Relaxed structures from a DFT study of Fe on Ga's site at the Sb core of the 30° Shockley partial in GaSb (F-43m)

They can include metastable forms and reference structures, such as a clean host or a free molecule. Learned potentials proposed many of the starting structures, and made any amorphous part.

The defect in the dipole's cell (FeGa287Sb288, net moment 3 μB), relaxed in r2SCAN:
576
Lattice="23.1983 -21.2788 1.0439 21.9976 21.2788 -0.9209 0 0 17.3492" pbc="T T T"
Sb 13.516 10.178 -0.386
Ga 31.075 11.072 -0.318
Sb 18.604 6.636 -0.197
Sb 26.129 6.625 -0.166
Ga 21.113 7.509 -0.164
Ga 28.624 7.506 -0.224
Sb 21.084 10.164 -0.178
Sb 28.592 10.158 -0.231
Ga 23.589 11.042 -0.174
Ga 16.041 11.052 -0.248
Sb 16.069 13.717 -0.219
Ga 26.087 14.582 -0.171
Sb 23.707 3.084 -0.079
Ga 18.667 3.982 -0.126
Ga 26.2 3.971 -0.106
Sb 23.589 13.697 -0.136
Ga 18.592 14.594 -0.145
Sb 26.116 17.232 -0.089
Sb 18.659 17.253 -0.055
Ga 16.454 0.45 0.05
Ga 21.181 18.152 -0.029
Sb 14.012 -0.476 0.127
Ga 23.825 0.431 0.051
Ga 14.026 -3.136 0.289
Ga 29.065 -3.096 0.265
Sb 31.693 -7.503 0.436
Sb 34.227 -3.877 0.434
Ga 11.605 -6.812 0.492
Ga 34.211 -6.564 0.537
Sb 11.617 -4.199 0.495
Sb 9.076 -7.576 0.632
Ga 6.597 -3.134 0.731
Ga 36.774 -3.037 0.93
Sb 6.723 -0.498 0.992
Ga 4.285 0.442 1.062
Sb 44.598 -0.46 1.188
Ga 42.122 0.446 1.252
Sb 4.597 3.094 1.324
Sb 36.936 -0.392 1.411
Ga 7.162 3.938 1.447
Sb 7.196 6.62 1.502
Ga 37.319 4.056 1.624
Sb 37.356 6.695 1.659
Ga 9.723 7.499 1.7
Sb 12.354 3.042 1.849
Sb 34.834 3.22 1.827
Ga 32.361 7.568 1.797
Sb 32.341 10.207 1.821
Ga 12.258 11.098 1.755
Sb 10.294 -0.604 1.944
Sb 14.812 6.637 1.865
Sb 29.887 6.637 1.935
Sb 17.311 10.177 1.935
Ga 27.341 11.041 1.946
Ga 14.855 3.975 1.95
Ga 29.948 3.98 2.005
Sb 22.373 6.625 2.014
Ga 17.328 7.517 1.956
Ga 24.875 7.505 2.004
Sb 24.842 10.159 1.991
Ga 19.826 11.052 1.988
Sb 19.84 13.711 2.027
Sb 27.335 13.692 1.978
Ga 22.349 14.596 2.043
Sb 32.52 -0.436 2.131
Sb 19.939 3.092 2.067
Sb 27.463 3.089 2.065
Ga 22.441 3.97 2.077
Sb 22.404 17.253 2.134
Ga 24.91 18.154 2.108
Sb 25.129 -0.454 2.21
Ga 12.692 0.414 2.23
Ga 20.089 0.442 2.239
Ga 27.622 0.434 2.168
Sb 17.601 -0.447 2.282
Sb 20.27 -18.168 2.387
Ga 22.776 -17.272 2.357
Sb 22.841 -14.615 2.438
Ga 22.83 -6.642 2.441
Sb 22.768 -3.987 2.368
Ga 17.745 -3.101 2.389
Ga 25.271 -3.108 2.374
Ga 17.852 -13.709 2.497
Ga 25.354 -13.733 2.452
Sb 17.854 -11.058 2.52
Sb 25.373 -11.072 2.479
Ga 20.353 -10.177 2.475
Ga 27.888 -10.19 2.526
Sb 20.328 -7.523 2.454
Sb 27.879 -7.529 2.496
Ga 15.31 -6.654 2.528
Sb 15.263 -4.001 2.47
Sb 30.353 -3.979 2.478
Ga 32.863 -3.053 2.531
Ga 30.394 -6.64 2.578
Ga 10.318 -3.192 2.579
Sb 32.944 -11.098 2.689
Ga 12.849 -10.214 2.656
Sb 12.83 -7.572 2.683
Sb 35.478 -7.5 2.741
Ga 34.811 0.706 2.662
Ga 7.826 -6.691 2.816
Sb 7.832 -4.051 2.868
Ga 38.01 -6.654 2.983
Fe 8.146 0.479 3.004
Sb 38.066 -3.992 3.072
Ga 40.614 -3.127 3.167
Sb 3.062 -0.458 3.225
Ga 0.588 0.451 3.289
Sb 40.89 -0.472 3.405
Ga 38.423 0.394 3.509
Sb 8.467 3.028 3.624
Sb 38.542 3.085 3.736
Ga 36.113 7.562 3.846
Ga 10.988 3.911 3.937
Sb 11.012 6.595 3.9
Ga 33.628 4.172 3.987
Sb 33.591 6.779 3.978
Ga 13.524 7.513 4.008
Sb 13.523 10.189 3.953
Ga 31.093 11.062 4.015
Sb 18.597 6.63 4.142
Ga 28.635 7.519 4.109
Sb 28.598 10.17 4.104
Ga 16.043 11.066 4.091
Sb 16.062 13.731 4.124
Sb 16.146 3.093 4.161
Sb 31.21 3.092 4.157
Ga 18.66 3.973 4.215
Ga 26.203 3.97 4.229
Sb 26.141 6.626 4.169
Ga 21.108 7.508 4.175
Sb 21.086 10.166 4.158
Ga 23.593 11.05 4.163
Sb 23.603 13.709 4.199
Ga 18.585 14.599 4.2
Ga 26.107 14.598 4.162
Sb 26.161 17.258 4.245
Ga 31.277 0.41 4.31
Sb 23.712 3.087 4.256
Sb 18.641 17.257 4.297
Ga 21.16 18.153 4.316
Sb 21.389 -0.45 4.393
Sb 28.806 -0.455 4.391
Ga 16.275 0.446 4.418
Ga 23.876 0.435 4.371
Sb 24.011 -18.165 4.52
Ga 26.541 -17.279 4.535
Ga 21.505 -3.103 4.527
Sb 13.772 -0.472 4.517
Ga 19.026 -17.273 4.574
Sb 19.088 -14.615 4.647
Sb 26.607 -14.616 4.623
Ga 21.589 -13.727 4.613
Sb 21.602 -11.068 4.641
Ga 24.109 -10.187 4.641
Sb 24.089 -7.529 4.619
Ga 26.6 -6.653 4.649
Ga 19.074 -6.644 4.623
Sb 19.014 -3.991 4.555
Sb 26.543 -3.996 4.567
Ga 13.995 -3.119 4.632
Ga 29.05 -3.101 4.609
Ga 29.13 -13.73 4.689
Sb 29.161 -11.063 4.708
Ga 16.605 -10.179 4.698
Sb 16.58 -7.53 4.682
Sb 14.119 -11.083 4.791
Ga 31.686 -10.179 4.83
Sb 31.699 -7.501 4.771
Ga 11.54 -6.631 4.831
Sb 11.502 -3.959 4.825
Sb 34.247 -3.879 4.768
Ga 34.22 -6.565 4.87
Sb 9.069 -7.568 4.965
Ga 6.659 -3.092 5.083
Ga 36.817 -3.08 5.247
Sb 6.916 -0.423 5.167
Ga 34.899 0.7 5.176
Ga 4.421 0.44 5.365
Sb 44.514 -0.458 5.557
Ga 42.035 0.447 5.639
Sb 4.611 3.108 5.65
Sb 37.182 -0.462 5.694
Ga 7.154 4.009 5.715
Sb 7.195 6.665 5.825
Ga 37.347 4.06 5.919
Sb 37.367 6.697 5.991
Ga 9.731 7.507 6.028
Sb 34.876 3.199 6.076
Ga 12.258 11.104 6.093
Sb 12.322 3.04 6.188
Sb 14.802 6.623 6.208
Ga 32.355 7.577 6.18
Sb 32.339 10.214 6.179
Ga 14.845 3.955 6.298
Ga 29.939 3.984 6.304
Sb 22.376 6.625 6.349
Sb 29.881 6.64 6.273
Ga 17.321 7.508 6.295
Ga 24.877 7.504 6.336
Sb 17.309 10.17 6.269
Sb 24.841 10.158 6.327
Ga 19.826 11.047 6.325
Ga 27.34 11.036 6.284
Sb 27.326 13.687 6.321
Sb 32.747 -0.378 6.412
Sb 19.945 3.092 6.401
Sb 27.456 3.088 6.406
Ga 22.446 3.97 6.413
Sb 19.844 13.705 6.36
Ga 22.354 14.595 6.375
Ga 24.916 18.158 6.429
Sb 17.634 -0.453 6.548
Ga 20.116 0.441 6.534
Ga 27.573 0.434 6.55
Sb 22.41 17.253 6.461
Sb 25.095 -0.458 6.575
Sb 20.253 -18.166 6.73
Ga 22.763 -17.268 6.697
Sb 22.765 -3.99 6.711
Ga 17.749 -3.106 6.712
Ga 25.266 -3.11 6.715
Ga 12.553 0.428 6.74
Sb 22.834 -14.611 6.776
Ga 17.859 -13.705 6.828
Ga 25.347 -13.723 6.787
Sb 25.374 -11.063 6.814
Ga 20.355 -10.177 6.815
Sb 20.326 -7.523 6.797
Sb 27.889 -7.518 6.832
Ga 22.828 -6.645 6.782
Sb 15.268 -4.009 6.785
Sb 30.377 -3.957 6.809
Sb 17.856 -11.056 6.859
Ga 27.891 -10.181 6.865
Sb 12.832 -7.574 6.942
Ga 15.317 -6.661 6.852
Ga 30.408 -6.623 6.911
Ga 32.892 -3.015 6.853
Sb 32.947 -11.092 7.027
Ga 12.848 -10.215 6.955
Sb 35.473 -7.496 7.084
Ga 10.303 -3.243 7.114
Ga 7.816 -6.707 7.153
Sb 7.81 -4.064 7.235
Ga 38.003 -6.648 7.335
Sb 38.045 -3.984 7.441
Ga 40.588 -3.114 7.519
Sb 3.093 -0.451 7.496
Ga 7.894 0.475 7.487
Ga 0.624 0.457 7.576
Sb 10.268 -0.652 7.731
Sb 40.767 -0.451 7.801
Ga 38.28 0.484 7.947
Sb 8.39 3.083 7.908
Sb 38.513 3.143 8.088
Sb 10.985 6.581 8.24
Ga 36.112 7.566 8.179
Ga 10.973 3.892 8.277
Ga 33.644 4.008 8.298
Sb 33.627 6.665 8.302
Ga 13.508 7.502 8.345
Sb 13.517 10.181 8.289
Ga 28.624 7.505 8.45
Sb 28.592 10.157 8.442
Ga 16.042 11.053 8.427
Ga 31.074 11.073 8.352
Sb 16.169 3.089 8.497
Sb 31.176 3.12 8.483
Ga 18.671 3.983 8.55
Sb 18.605 6.637 8.478
Sb 26.129 6.624 8.509
Ga 21.115 7.511 8.512
Sb 21.086 10.167 8.497
Ga 23.592 11.047 8.501
Sb 16.069 13.718 8.457
Sb 23.593 13.704 8.539
Ga 18.592 14.595 8.53
Ga 26.093 14.591 8.504
Ga 31.405 0.476 8.555
Sb 23.707 3.084 8.596
Ga 26.201 3.971 8.568
Sb 26.12 17.246 8.584
Sb 18.657 17.254 8.621
Ga 21.178 18.154 8.647
Sb 21.337 -0.452 8.742
Sb 28.912 -0.446 8.689
Ga 16.452 0.449 8.724
Ga 23.826 0.43 8.724
Sb 24.015 -18.16 8.848
Sb 14.006 -0.479 8.802
Ga 19.021 -17.268 8.919
Ga 26.54 -17.264 8.857
Sb 18.999 -3.988 8.893
Sb 26.554 -3.987 8.902
Ga 21.493 -3.104 8.865
Ga 29.065 -3.097 8.94
Sb 19.083 -14.61 8.988
Sb 26.606 -14.605 8.954
Ga 21.586 -13.725 8.953
Ga 29.13 -13.728 9.03
Sb 21.606 -11.067 8.98
Sb 29.159 -11.062 9.049
Ga 16.595 -10.185 9.036
Ga 24.113 -10.184 8.98
Sb 16.565 -7.533 9.022
Sb 24.097 -7.526 8.956
Ga 19.06 -6.644 8.962
Ga 26.608 -6.645 8.984
Ga 14.031 -3.141 8.964
Sb 14.096 -11.064 9.124
Sb 31.693 -7.5 9.112
Sb 34.228 -3.875 9.11
Ga 31.684 -10.178 9.168
Ga 11.607 -6.82 9.161
Ga 34.211 -6.562 9.212
Sb 11.621 -4.207 9.16
Sb 9.075 -7.573 9.298
Ga 6.608 -3.125 9.432
Ga 36.774 -3.036 9.606
Sb 6.645 -0.449 9.62
Ga 4.209 0.479 9.734
Sb 44.589 -0.458 9.866
Ga 42.117 0.447 9.929
Sb 4.569 3.121 9.992
Sb 36.938 -0.391 10.087
Ga 7.127 3.985 10.069
Sb 7.182 6.649 10.169
Ga 37.319 4.057 10.299
Sb 37.356 6.696 10.333
Ga 9.719 7.499 10.373
Ga 12.256 11.097 10.43
Sb 12.358 3.046 10.508
Sb 34.834 3.22 10.502
Sb 14.811 6.636 10.539
Ga 32.362 7.566 10.468
Sb 32.342 10.204 10.49
Ga 14.864 3.975 10.624
Sb 29.887 6.635 10.608
Ga 17.328 7.516 10.631
Sb 17.311 10.176 10.609
Ga 27.341 11.038 10.62
Sb 10.359 -0.67 10.662
Sb 19.942 3.091 10.741
Sb 27.463 3.088 10.74
Ga 29.948 3.979 10.679
Sb 22.374 6.624 10.689
Ga 24.875 7.504 10.679
Sb 24.842 10.158 10.666
Ga 19.826 11.052 10.663
Sb 19.84 13.711 10.702
Sb 27.332 13.689 10.652
Ga 22.35 14.595 10.718
Sb 32.521 -0.435 10.806
Ga 27.622 0.433 10.842
Ga 22.443 3.97 10.752
Sb 22.402 17.253 10.808
Ga 24.908 18.151 10.783
Sb 25.13 -0.456 10.884
Ga 12.73 0.436 10.92
Ga 20.094 0.441 10.911
Ga 22.771 -17.268 11.031
Sb 22.768 -3.989 11.042
Ga 25.271 -3.109 11.049
Sb 17.608 -0.45 10.951
Sb 20.266 -18.166 11.062
Sb 22.837 -14.612 11.113
Ga 25.349 -13.727 11.127
Ga 20.354 -10.178 11.15
Sb 20.328 -7.524 11.129
Ga 22.831 -6.644 11.115
Sb 15.269 -4.007 11.142
Ga 17.75 -3.104 11.062
Ga 17.852 -13.709 11.172
Sb 17.855 -11.059 11.194
Sb 25.371 -11.067 11.155
Ga 27.886 -10.186 11.205
Sb 27.878 -7.526 11.173
Ga 15.313 -6.661 11.2
Sb 30.352 -3.978 11.153
Ga 32.862 -3.053 11.206
Ga 12.851 -10.221 11.327
Ga 30.394 -6.639 11.254
Ga 10.335 -3.26 11.27
Ga 34.811 0.707 11.339
Sb 32.942 -11.097 11.365
Sb 12.834 -7.58 11.351
Sb 35.477 -7.501 11.416
Ga 7.827 -6.712 11.489
Sb 7.839 -4.07 11.546
Ga 38.009 -6.654 11.658
Sb 38.064 -3.992 11.748
Ga 8.108 0.45 11.677
Ga 40.612 -3.127 11.842
Sb 3.044 -0.461 11.905
Ga 0.574 0.454 11.97
Sb 40.89 -0.473 12.084
Ga 38.423 0.395 12.187
Sb 8.434 3.063 12.225
Sb 38.541 3.086 12.412
Ga 36.113 7.562 12.521
Ga 11.002 3.881 12.606
Sb 10.995 6.573 12.573
Sb 13.517 10.179 12.627
Ga 33.627 4.173 12.661
Sb 33.59 6.78 12.652
Ga 13.514 7.499 12.682
Ga 31.095 11.052 12.686
Sb 16.15 3.09 12.836
Sb 31.209 3.093 12.832
Sb 18.597 6.63 12.816
Sb 26.14 6.624 12.843
Ga 21.108 7.508 12.85
Ga 28.634 7.517 12.783
Sb 21.086 10.165 12.833
Sb 28.598 10.167 12.778
Ga 23.592 11.048 12.838
Ga 16.038 11.06 12.766
Sb 16.059 13.727 12.799
Ga 26.108 14.592 12.84
Sb 23.712 3.086 12.931
Ga 18.663 3.973 12.89
Ga 26.203 3.969 12.904
Sb 23.603 13.706 12.874
Ga 18.583 14.596 12.874
Sb 26.158 17.25 12.918
Ga 23.877 0.434 13.045
Ga 31.277 0.41 12.985
Sb 18.639 17.255 12.972
Ga 21.158 18.151 12.991
Sb 21.391 -0.451 13.066
Sb 28.806 -0.455 13.066
Ga 16.295 0.444 13.091
Sb 24.003 -18.162 13.195
Ga 26.528 -17.266 13.215
Sb 19.015 -3.992 13.23
Sb 26.543 -3.996 13.243
Ga 21.507 -3.104 13.201
Sb 13.798 -0.478 13.194
Ga 19.025 -17.273 13.25
Sb 19.088 -14.615 13.323
Sb 26.6 -14.608 13.3
Ga 21.589 -13.727 13.291
Sb 21.602 -11.068 13.318
Ga 24.109 -10.187 13.32
Sb 24.089 -7.529 13.296
Ga 26.6 -6.653 13.327
Ga 19.074 -6.645 13.298
Ga 14.007 -3.128 13.305
Ga 29.049 -3.1 13.284
Ga 29.125 -13.73 13.372
Sb 29.159 -11.064 13.387
Ga 16.605 -10.181 13.373
Sb 16.581 -7.532 13.357
Sb 31.698 -7.502 13.447
Sb 34.246 -3.879 13.444
Sb 14.118 -11.083 13.465
Ga 31.685 -10.181 13.507
Ga 11.55 -6.657 13.506
Ga 34.219 -6.566 13.546
Sb 11.523 -3.991 13.511
Sb 9.075 -7.582 13.637
Ga 6.669 -3.145 13.765
Ga 36.816 -3.08 13.922
Sb 6.912 -0.482 13.888
Ga 34.898 0.702 13.851
Ga 4.417 0.445 14.022
Sb 44.516 -0.461 14.242
Ga 42.036 0.447 14.32
Sb 4.603 3.103 14.321
Sb 37.181 -0.462 14.37
Ga 7.15 3.965 14.402
Sb 7.197 6.635 14.494
Ga 37.346 4.062 14.595
Sb 37.366 6.699 14.667
Ga 9.727 7.494 14.707
Sb 34.875 3.2 14.751
Ga 12.256 11.098 14.768
Sb 12.322 3.027 14.867
Sb 14.798 6.619 14.882
Sb 29.881 6.641 14.948
Ga 32.355 7.577 14.856
Sb 17.307 10.168 14.943
Sb 32.339 10.213 14.855
Ga 14.844 3.952 14.97
Ga 29.939 3.985 14.979
Sb 22.376 6.624 15.023
Ga 17.318 7.506 14.969
Ga 24.876 7.502 15.01
Sb 24.841 10.155 15.002
Ga 19.824 11.045 14.999
Ga 27.339 11.033 14.959
Sb 19.844 13.704 15.034
Sb 27.326 13.681 14.997
Sb 32.746 -0.378 15.087
Sb 19.945 3.091 15.077
Sb 27.456 3.089 15.081
Ga 22.445 3.97 15.088
Ga 22.354 14.593 15.051
Sb 22.412 17.251 15.134
Ga 24.92 18.152 15.106
Sb 17.642 -0.453 15.226
Ga 20.121 0.442 15.208
Ga 27.572 0.434 15.225
Sb 25.093 -0.457 15.251
Sb 20.253 -18.166 15.407
Ga 22.764 -17.27 15.377
Sb 22.764 -3.989 15.387
Ga 17.752 -3.106 15.387
Ga 25.265 -3.109 15.39
Ga 12.569 0.416 15.402
Sb 22.834 -14.612 15.455
Ga 17.858 -13.705 15.505
Ga 25.347 -13.725 15.47
Sb 17.855 -11.055 15.535
Sb 25.374 -11.065 15.493
Ga 20.354 -10.176 15.491
Ga 27.893 -10.187 15.546
Sb 20.325 -7.523 15.473
Sb 27.889 -7.522 15.51
Ga 15.318 -6.662 15.528
Ga 22.827 -6.644 15.458
Sb 15.272 -4.01 15.465
Sb 30.376 -3.957 15.484
Ga 32.891 -3.015 15.527
Ga 12.849 -10.218 15.633
Sb 12.835 -7.578 15.626
Ga 30.407 -6.624 15.586
Sb 32.945 -11.102 15.701
Sb 35.472 -7.501 15.758
Ga 7.823 -6.731 15.828
Ga 10.31 -3.261 15.783
Sb 7.823 -4.099 15.913
Ga 38.001 -6.651 16.009
Sb 38.045 -3.987 16.115
Ga 40.588 -3.116 16.193
Sb 3.126 -0.46 16.175
Ga 7.935 0.443 16.189
Ga 0.647 0.45 16.253
Sb 10.308 -0.676 16.371
Sb 40.766 -0.453 16.477
Ga 38.279 0.484 16.623
Sb 8.395 3.061 16.595
Sb 38.513 3.143 16.763
Sb 10.985 6.571 16.917
Ga 36.111 7.567 16.856
Ga 10.976 3.879 16.964
Ga 33.643 4.01 16.974
Sb 33.626 6.667 16.978
Ga 13.505 7.499 17.021
Ga 31.404 0.477 17.229
Sb 16.165 3.089 17.173
Sb 31.176 3.121 17.158
Sb 21.336 -0.45 17.419
Sb 28.911 -0.446 17.363
Sb 24.024 -18.167 17.525
Ga 26.552 -17.28 17.55
Ga 21.492 -3.103 17.54
Ga 19.022 -17.269 17.595
Sb 26.612 -14.619 17.632
Ga 21.586 -13.726 17.63
Sb 24.097 -7.526 17.632
Ga 19.059 -6.642 17.638
Sb 18.998 -3.987 17.571
Sb 26.553 -3.986 17.577
Sb 19.083 -14.611 17.663
Ga 29.141 -13.755 17.71
Sb 21.605 -11.068 17.655
Sb 29.165 -11.081 17.725
Ga 16.593 -10.183 17.712
Ga 24.112 -10.184 17.657
Sb 16.564 -7.531 17.7
Ga 26.608 -6.645 17.659
Sb 14.095 -11.062 17.804
Ga 31.684 -10.183 17.842
